At the PBEsol on HSE06 geometries level, Ti at the La position in A-type lanthana (charge +2, spin 1/2, about Cs symmetry, nucleus: La with 7 O at 2.31 to 2.69 Å, 2.67 Å from the atom with the most spin) (remark: the isotropic part lacks core polarization) shows a ¹³⁹La isotropic hyperfine coupling constant of -21.7 MHz and a ¹³⁹La dipolar hyperfine term A_dip (A∥ = A_iso + 2A_dip) of 24.7 MHz.